Simulation summary

Li3AcP2 (space group P-3m1) was studied in HSE06, where its bulk elastic modulus equals 57 GPa.
Ga4 Mn1 O8 Zn1 (space group F-43m, #216) was studied in MACE-MPA-0 (machine-learned potential), where its bulk elastic modulus equals 163 GPa.
Within PBEsol, Cd1 Se2 Te3 Zn4 (space group R3m, #160) is found to have a bulk elastic modulus of 52 GPa.
Within MACE-MPA-0+D3(BJ) (machine-learned potential), Al3As2Sb (space group P63mc) is found to have a bulk elastic modulus of 78 GPa.
Within rVV10, S5 Se3 V2 W2 (space group P3m1, #156) is found to have a bulk elastic modulus of 52 GPa.
Mo5 Ni4 Ru6 Ta1 (space group Fmm2, #42) was studied in MACE-MPA-0 (machine-learned potential), where its bulk elastic modulus equals 266 GPa.
MgZnGeSiO6 (space group Cc) was studied in rigid-ion Morse (force field), where its bulk elastic modulus equals 80 GPa.
Within MACE-MPA-0 (machine-learned potential), ordered Hg0.5Zn0.5Te (space group P3m1, #156) is found to have a bulk elastic modulus of 39 GPa.
Ag1 Al6 Cu1 Ni2 (space group P3m1, #156) was studied in MACE-MPA-0 (machine-learned potential), where its bulk elastic modulus equals 112 GPa.
Mg4 Pt1 Sn1 (space group R-3m, #166) was studied in PBEsol, where its bulk elastic modulus equals 54 GPa.
Ga5 Ge6 O30 Sc7 (space group P1, #1) was studied in PBEsol, where its bulk elastic modulus equals 153 GPa.
Ta3Fe3Co5Sn (space group Cm) was studied in PET-OMat-S (machine-learned potential), where its bulk elastic modulus equals 165 GPa.